Compound	Symmetry	Theory	Result
ZnTa2O6	C2/m	r2SCAN	cohesive energy with spin-orbit coupling 6.44 eV/atom
Bi2SbS4Cl	C2/m	HSE06	calculated band gap 0.50 eV
Nb4V2Si5	Ibam	r2SCAN	volume 14.6 Å³/atom
RhIr2Ga4	I4/mmm	r2SCAN	volume 15.2 Å³/atom